First-principles data

Within PBEsol, Au at the Cu position (7-fold site) in SrHfCu4Al2 (P-6m2, No. 187) (1 in 16) is found to have a substitution energy E_sub of -0.8 eV. Within HSE06, Se at the B position in hexagonal tantalum diboride (1 in 16) is found to have a DOS within ~0.4 eV of EF of 0.301 states/eV per atom.